We ran r²SCAN on a Zn atom (bonded to 4 O; 3.38 Å from the defect) (the lower in coupling of 2 such) at an O vacancy holding one H (charge +1; as H on metal; the missing O was bonded to 1 Ga and 2 Zn; nearest metals Ga at 1.8 Å, Zn at 1.9 Å, Zn at 2.4 Å, Zn at 3.3 Å and Zn at 3.4 Å) in amorphous Ga-Zn oxide (Ga:Zn = 1:2) (remark: such values missed their lab check; a learned potential made the glass) and found that its ⁶⁷Zn NQCC (C_Q) is -16.7 MHz and its EFG asymmetry parameter η is 0.80.
When a Zn atom (bonded to 4 O at 1.92 to 2.03 Å) in amorphous In-Ga-Zn oxide (In:Ga:Zn = 10:1:1) (defect-free, quenched sample 5) is calculated with HSE06 on r2SCAN geometries (remark: such values missed their lab check; a learned potential made the glass), the ⁶⁷Zn NQCC (C_Q) is 19.4 MHz.
When a Zn atom (bonded to 4 O; 2.62 Å from the defect) at interstitial H (charge +1; as a hydroxyl; nearest metals Ga at 2.4 Å, Ga at 2.5 Å, Ga at 2.5 Å, Zn at 2.6 Å and In at 3.1 Å) in amorphous In-Ga-Zn-O (In:Ga:Zn = 1:3:2) is calculated with HSE06 on r2SCAN geometries (remark: such values missed their lab check; a learned potential made the glass; the sign means little, as η is near 1), the ⁶⁷Zn NQCC (C_Q) is -14.7 MHz.
We ran HSE06 on r2SCAN geometries on a Zn atom (bonded to 4 O at 1.90 to 2.00 Å) in amorphous In-Ga-Zn oxide (In:Ga:Zn = 5:1:3) (defect-free, quenched sample 6) (remark: such values missed their lab check; a learned potential made the glass) and found that its ⁶⁷Zn NQCC (C_Q) is -19.9 MHz.
We ran r²SCAN on a Zn atom (bonded to 5 O; 3.92 Å from the defect) at an O vacancy holding one H (charge +1; as H on metal; the missing O was bonded to 1 Ga and 2 Zn; nearest metals Ga at 1.8 Å, Zn at 2.1 Å, Zn at 2.8 Å, Zn at 3.2 Å and Zn at 3.3 Å) in amorphous In-Ga-Zn oxide (In:Ga:Zn = 1:1:4) (remark: such values missed their lab check; a learned potential made the glass) and found that its ⁶⁷Zn NQCC (C_Q) is -28.2 MHz and its EFG asymmetry parameter η is 0.32.
When a Zn atom (bonded to 4 O; 3.25 Å from the defect) at an O vacancy holding one H (charge +1; as H on metal; the missing O was bonded to 3 In and 1 Zn; nearest metals In at 2.2 Å, In at 2.5 Å, Zn at 2.5 Å, In at 2.5 Å and In at 3.0 Å) in amorphous In-Ga-Zn-O (In:Ga:Zn = 1:3:6) is calculated with r²SCAN (remark: such values missed their lab check; a learned potential made the glass), the ⁶⁷Zn NQCC (C_Q) is 20.6 MHz and the EFG asymmetry parameter η is 0.45.
We ran HSE06 on r2SCAN geometries on a Zn atom (bonded to 4 O; 2.97 Å from the defect) at an O vacancy holding one H (charge -1; as H on metal; the missing O was bonded to 3 In and 1 Zn; nearest metals In at 1.6 Å, In at 2.0 Å, Zn at 2.3 Å, In at 2.7 Å and In at 3.6 Å) in amorphous oxide of In and Zn in the atomic ratio 1:3 (remark: such values missed their lab check; a learned potential made the glass; it may ionize in a larger cell; metals trap two of the electrons, and in HSE06 such forms are almost never as stable as charge +1) and found that its ⁶⁷Zn NQCC (C_Q) is 18.9 MHz.
When a Zn atom (bonded to 4 O; 3.86 Å from the defect) at an O vacancy (charge +2; the missing O was bonded to 3 Ga; nearest metals Ga at 2.0 Å, Ga at 2.5 Å, Ga at 3.1 Å, Ga at 3.5 Å and Ga at 3.5 Å) in amorphous oxide of Ga and Zn in the atomic ratio 2:1 is calculated with LAK on r2SCAN geometries (remark: such values missed their lab check; a learned potential made the glass), the ⁶⁷Zn NQCC (C_Q) is 13.2 MHz.
When a Zn atom (bonded to 4 O at 1.93 to 2.08 Å) in amorphous In-Ga-Zn-O (In:Ga:Zn = 2:3:1) (defect-free, quenched sample 5) is calculated with HSE06 on r2SCAN geometries (remark: such values missed their lab check; a learned potential made the glass; the sign means little, as η is near 1), the ⁶⁷Zn NQCC (C_Q) is 17.4 MHz.
We ran HSE06 on r2SCAN geometries on a Zn atom (bonded to 4 O; 2.02 Å from the defect) at an O vacancy holding one H (charge -1; as H on metal; the missing O was bonded to 2 In, 1 Ga and 1 Zn; nearest metals Zn at 2.0 Å, In at 2.2 Å, In at 2.3 Å, Ga at 2.5 Å and Ga at 3.3 Å) in amorphous In-Ga-Zn-O (In:Ga:Zn = 4:1:1) (remark: such values missed their lab check; a learned potential made the glass; it may ionize in a larger cell; metals trap two of the electrons, and in HSE06 such forms are almost never as stable as charge +1) and found that its ⁶⁷Zn NQCC (C_Q) is -33.2 MHz.
When a Zn atom (bonded to 4 O; to 5 O without the defect; 3.02 Å from the defect) at an O vacancy holding one H (charge -1; as H on metal; the missing O was bonded to 2 Ga and 1 Zn; nearest metals Ga at 1.9 Å, Zn at 2.1 Å, Ga at 2.6 Å, Zn at 3.0 Å and Zn at 3.1 Å) in amorphous Ga-Zn oxide (Ga:Zn = 1:1) is calculated with LAK on r2SCAN geometries (remark: such values missed their lab check; a learned potential made the glass; metals trap two of the electrons), the ⁶⁷Zn NQCC (C_Q) is 36.0 MHz.
When a Zn atom (bonded to 4 O; 3.31 Å from the defect) at an O vacancy (charge 0; the missing O was bonded to 1 In and 2 Zn; nearest metals Zn at 1.6 Å, Zn at 1.6 Å, In at 2.1 Å, Zn at 2.8 Å and In at 3.0 Å) in amorphous In-Ga-Zn-O (In:Ga:Zn = 1:1:2) is calculated with r²SCAN (remark: such values missed their lab check; a learned potential made the glass), the ⁶⁷Zn NQCC (C_Q) is -25.4 MHz and the EFG asymmetry parameter η is 0.33.